DFT results

NbSi2C3 (P3m1), C-site P (next to 1 Nb and 3 Si), substituted fraction x = 1/12 | DFT-PBEsol | substitutional energy: -0.2 eV
cadmium antimonide (Pbca) | DFT-PBE | lattice constant a: 6.601 angstrom | b: 8.414 angstrom | lattice constant c: 8.722 angstrom | density: 6.422 g cm⁻³ | average distance from each atom to its closest neighbor: 2.854 angstrom | shortest interatomic distance: 2.853 angstrom; vs observed: a = 6.47 Å (300 K, on the paper's own axes), density 6.92 g/cm³ (300 K)
Hf2CuAl3 (R-3m) | DFT (LDA) | mean density of states in a window of roughly ±0.4 eV centred on E_F: 0.689 states/eV per atom
Pb2HfZrS6 (Pmc21) | DFT-PBE (remark: doubtful: it includes the strain energy of another functional's geometry) | formation energy: -1.1 eV/atom